crystal	system	theory	remark	result
gaseous TeH(OtBu)	name: (tert-butoxo)hydridotellurium	G0W0@ωB97X-D3(BJ)//ωB97X-D3(BJ)	not checked against measurements	IE of occupied level 14, numbered from the top with degenerate levels merged 25.0 eV; IE of occupied level 15, numbered from the top with degenerate levels merged 30.4 eV
gaseous SnCl3(NSi2H6)	name: trichloro(disilylamido)tin	G0W0@ωB97X-D3(BJ)//ωB97X-D3(BJ)	not checked against measurements	IE of occupied level 14, numbered from the top with degenerate levels merged 25.6 eV; IE of occupied level 15, numbered from the top with degenerate levels merged 26.4 eV
gaseous InMe2(CH2tBu)	name: dimethyl(neopentyl)indium	G0W0@ωB97X-D3(BJ)//ωB97X-D3(BJ)	not checked against measurements	IE of occupied level 14, numbered from the top with degenerate levels merged 22.2 eV; IE of occupied level 15, numbered from the top with degenerate levels merged 23.6 eV; IE of occupied level 16, numbered from the top with degenerate levels merged 23.7 eV; IE of occupied level 17, numbered from the top with degenerate levels merged 25.6 eV
gaseous InMe2(CH2SiMe3)	name: dimethyl(trimethylsilylmethyl)indium	G0W0@ωB97X-D3(BJ)//ωB97X-D3(BJ)	not checked against measurements	IE of occupied level 14, numbered from the top with degenerate levels merged 23.1 eV; IE of occupied level 15, numbered from the top with degenerate levels merged 23.6 eV; IE of occupied level 16, numbered from the top with degenerate levels merged 23.6 eV; IE of occupied level 17, numbered from the top with degenerate levels merged 23.7 eV